Crystal  Space group  Method  Remark  Formation energy per atom [eV/atom]  expt.
hexagonal palladium silicide  -  OFR2  -  -0.67  formation enthalpy = -240 kJ/mol (298 K)
CsHgInCl6  P312  HSE06  -  -1.30  -
lanthanum triiodide (LaI3)  Cmcm  r2SCAN+D4  -  -2.05  formation enthalpy = -160 kcal/mol (298 K)
Mg4Pd3In  P4/mmm  SOGGA11  doubtful: it includes the strain energy of another functional's geometry  -0.54  -